Computed values

r2SCAN gives the 12 non-hydroxyl O atoms (those within 4 Å of the defect) at interstitial H (charge +1; as a hydroxyl; nearest metals In at 2.8 Å, In at 2.8 Å, Ga at 2.8 Å, In at 2.9 Å and Ga at 2.9 Å) in reduced-density amorphous InGaZnO$_4$ (ρ = 4.75 g cm⁻³) (remark: not checked against measurements; a learned potential made the glass; without the cell's charged background, about 0.2 eV higher per unit of positive charge) a mean initial-state O 1s core-level shift (CLS) in binding energy vs. the same atoms without the defect of 0.19 eV. r2SCAN gives the 12 non-hydroxyl O atoms (those within 4 Å of the defect) at interstitial H (charge -1; as a hydroxyl; nearest metals Zn at 2.7 Å, In at 2.7 Å, In at 2.8 Å, Zn at 2.8 Å and In at 3.0 Å) in amorphous oxide of In and Zn in the atomic ratio 1:1 (remark: not checked against measurements; a learned potential made the glass; it may ionize in a larger cell; metals trap two of the electrons, and in HSE06 such forms are almost never as stable as charge +1; includes a lasting rearrangement of the glass; without the cell's charged background, about 0.2 eV higher per unit of positive charge) a mean initial-state O 1s core-level shift (CLS) in binding energy vs. the same atoms without the defect of 0.12 eV. r2SCAN predicts that the 10 O atoms (those within 4 Å of the defect) at an O vacancy holding one H (charge +1; as H on metal; the missing O was bonded to 4 Zn; nearest metals Zn at 1.7 Å, Zn at 2.1 Å, Zn at 2.7 Å, Zn at 2.7 Å and Ga at 3.2 Å) in amorphous oxide of Ga and Zn in the atomic ratio 1:5 (remark: not checked against measurements; a learned potential made the glass; without the cell's charged background, about 0.2 eV higher per unit of positive charge) has a mean initial-state O 1s core-level shift (CLS) in binding energy vs. the same atoms without the defect of 0.04 eV. PBEsol on r²SCAN geometries gives the model's 3 O atoms bonded to two W and one Hf in the amorphous HfO2 in a stack of W(110)/amorphous HfO$_2$/W(110) with an excess of 6.2 O atoms nm⁻² (remark: atoms' shifts narrowly missed their lab check; one small model of the interface; the stack has a lower, rebuilt form; the shift's zero is unsure by a few tenths of an eV) an avg. initial-state O 1s BE shift vs. the mean BE in a-HfO$_2$, 3–5.5 Å from the metal of 0.31 eV, a minimum initial-state O 1s binding energy minus the mean value in the amorphous HfO$_2$ layer 3–5.5 Å from the metal of 0.16 eV and a highest O 1s binding energy shift without final-state screening, with zero at the mean line in amorphous HfO$_2$ at a distance of 3 to 5.5 Å from the metal of 0.39 eV.